1. non-crystalline Si18.2Al10.5B7.6O63.6: r2SCAN+rVV10 (remark: a learned potential made the glass) harmonic vibrational heat capacity per unit mass at 500 K 1.02 J g⁻¹ K⁻¹, harmonic vibrational heat capacity per unit mass at 600 K 1.09 J g⁻¹ K⁻¹
2. non-crystalline Si38Zr2.9O14.2N45: r2SCAN+rVV10 (remark: a learned potential made the glass; this method failed its lab check; its conductivities tend to be low) kAF (T = 100 K) 0.435 W/(m·K), kAF (T = 150 K) 0.697 W/(m·K), kAF (T = 200 K) 0.903 W/(m·K), kAF (T = 250 K) 1.06 W/(m·K), kAF (T = 400 K) 1.34 W/(m·K), kAF (T = 500 K) 1.44 W/(m·K)
3. non-crystalline Sn17.4Zn10.8Ga7.4In3.1O61.3: r2SCAN+rVV10 (remark: a learned potential made the glass; this method failed its lab check; its conductivities tend to be low) kAF (T = 100 K) 0.443 W/(m·K), kAF (T = 150 K) 0.587 W/(m·K), kAF (T = 200 K) 0.686 W/(m·K), kAF (T = 250 K) 0.754 W/(m·K), kAF (T = 400 K) 0.861 W/(m·K), kAF (T = 500 K) 0.893 W/(m·K)
4. non-crystalline Al17.8La14.7Hf6.2O61.2: r2SCAN+rVV10 (remark: a learned potential made the glass; this method failed its lab check; its conductivities tend to be low) kAF (T = 600 K) 0.895 W/(m·K)
5. non-crystalline AsTeSe (atomic ratio As:Te:Se = 42:23:35): r2SCAN (remark: a learned potential made the glass) static dielectric constant 15.994
6. amorphous Sn45In32Ga23 oxide: r2SCAN+rVV10 (remark: a learned potential made the glass; this method failed its lab check; its conductivities tend to be low) kAF (T = 600 K) 0.922 W/(m·K)
7. a-CoFeZrSi (atomic ratio Co:Fe:Zr:Si = 53:27:14:6): r2SCAN (remark: a learned potential made the glass; some cells are partly ordered) harmonic vibrational heat capacity per unit mass at 100 K 0.232 J g⁻¹ K⁻¹, harmonic vibrational heat capacity per unit mass at 150 K 0.308 J g⁻¹ K⁻¹, harmonic vibrational heat capacity per unit mass at 200 K 0.346 J g⁻¹ K⁻¹, harmonic vibrational heat capacity per unit mass at 250 K 0.367 J g⁻¹ K⁻¹, harmonic vibrational heat capacity per unit mass at 300 K 0.379 J g⁻¹ K⁻¹, harmonic vibrational heat capacity per unit mass at 400 K 0.392 J g⁻¹ K⁻¹
8. non-crystalline Zr11.9La4.4Te17.7O65.9: r2SCAN+rVV10 (remark: a learned potential made the glass) minimum thermal conductivity at 300 K (Cahill-Pohl model) 0.68 W/(m·K), κ_min (Cahill-Pohl, high-T limit) 0.72 W/(m·K), longitudinal sound velocity vl 3.75 km s⁻¹, shear wave speed 2.09 km s⁻¹
9. non-crystalline La17.3Hf11.7Al8.7O62.3: r2SCAN+rVV10 (remark: a learned potential made the glass; this method failed its lab check; its conductivities tend to be low) kAF (T = 600 K) 0.851 W/(m·K)
10. non-crystalline GeAsTeSe (atomic ratio Ge:As:Te:Se = 16:36:10.6:37.4): r2SCAN+D3 (remark: a learned potential made the glass) per-atom formation energy -0.025 eV/atom
11. amorphous Ge25Se55Te20: r2SCAN+rVV10 (remark: a learned potential made the glass; this method failed its lab check; its conductivities tend to be low) kAF (T = 600 K) 0.132 W/(m·K)
12. non-crystalline AsTeSe (atomic ratio As:Te:Se = 16:6:78): r2SCAN+rVV10 (remark: a learned potential made the glass) harmonic vibrational heat capacity per unit mass at 100 K 0.224 J g⁻¹ K⁻¹, harmonic vibrational heat capacity per unit mass at 150 K 0.261 J g⁻¹ K⁻¹, harmonic vibrational heat capacity per unit mass at 200 K 0.279 J g⁻¹ K⁻¹, harmonic vibrational heat capacity per unit mass at 250 K 0.288 J g⁻¹ K⁻¹, harmonic vibrational heat capacity per unit mass at 300 K 0.293 J g⁻¹ K⁻¹, harmonic vibrational heat capacity per unit mass at 400 K 0.299 J g⁻¹ K⁻¹
13. non-crystalline Hf25.1Ta7.1O67.8: r2SCAN+rVV10 (remark: a learned potential made the glass) material density 9.02 g/cm^3
14. non-crystalline Al17.6Ti9.5Ta6Hf2.1O64.7: r2SCAN+rVV10 (remark: a learned potential made the glass) material density 4.851 g/cm^3, tensile modulus 131.739 GPa, avg. CN of cations 5.149, average bond length 1.899 Å, energy of formation ΔEf -3.225 eV/atom
15. non-crystalline BC:H (11 at.% B, 56 at.% C and 33 at.% H, mass density 2.242 g cm⁻³): r2SCAN+rVV10 (remark: a learned potential made the glass; the glass is under strong stress; this method failed its lab check; its conductivities tend to be low) kAF (T = 100 K) 0.408 W/(m·K), kAF (T = 150 K) 0.717 W/(m·K), kAF (T = 200 K) 1.01 W/(m·K), kAF (T = 250 K) 1.26 W/(m·K), kAF (T = 400 K) 1.80 W/(m·K), kAF (T = 500 K) 2.01 W/(m·K)
16. non-crystalline Ta19Zr8.3Si1.8Ba1.5O69.3: r2SCAN+rVV10 (remark: a learned potential made the glass; this method failed its lab check; its conductivities tend to be low) kAF (T = 600 K) 0.803 W/(m·K)
17. amorphous Zr91Zn9 oxide: r2SCAN+rVV10 (remark: a learned potential made the glass) material density 5.539 g/cm^3, tensile modulus 129.962 GPa, avg. CN of cations 6.319, average bond length 2.121 Å, energy of formation ΔEf -3.532 eV/atom
18. non-crystalline Sn19.8Ge9.6In4.8O65.9: r2SCAN+rVV10 (remark: a learned potential made the glass) harmonic vibrational heat capacity per unit mass at 100 K 0.167 J g⁻¹ K⁻¹, harmonic vibrational heat capacity per unit mass at 150 K 0.248 J g⁻¹ K⁻¹, harmonic vibrational heat capacity per unit mass at 200 K 0.312 J g⁻¹ K⁻¹, harmonic vibrational heat capacity per unit mass at 250 K 0.361 J g⁻¹ K⁻¹, harmonic vibrational heat capacity per unit mass at 300 K 0.398 J g⁻¹ K⁻¹, harmonic vibrational heat capacity per unit mass at 400 K 0.446 J g⁻¹ K⁻¹
19. non-crystalline Ge13.6Ti8.7Nb6.1Hf3.9O67.7: r2SCAN+rVV10 (remark: a learned potential made the glass; this method failed its lab check; its conductivities tend to be low) kAF (T = 600 K) 0.872 W/(m·K)
20. non-crystalline SiN1.333, H interstitial (H_i): HSE06 (remark: this method failed its lab check in oxides; a learned potential made the glass) standard deviation of the thermodynamic transition level ε(+1/-1) with respect to the VBM, over sites 0.45 eV
21. amorphous Sn71Mg22Ga7 oxide: r2SCAN+rVV10 (remark: a learned potential made the glass) material density 6.02 g/cm^3
22. non-crystalline Ta18.5Y6.9Si6O68.6: r2SCAN+rVV10 (remark: a learned potential made the glass) harmonic vibrational heat capacity per unit mass at 500 K 0.411 J g⁻¹ K⁻¹, harmonic vibrational heat capacity per unit mass at 600 K 0.428 J g⁻¹ K⁻¹
23. non-crystalline Si25.9Ta5.2Sc1.6O67.3: a learned potential mass density ρm 3.071 g/cm^3, number density (ρN) 65.476 atoms/nm³, cation coordination number (average) 4.227
24. amorphous Si65N35 at 2.564 g/cm³: r2SCAN+rVV10 (remark: a learned potential made the glass; this method failed its lab check; its conductivities tend to be low) κ at 300 K in the Allen-Feldman model 0.913 W/(m·K), α(300 K) 0.498 mm²/s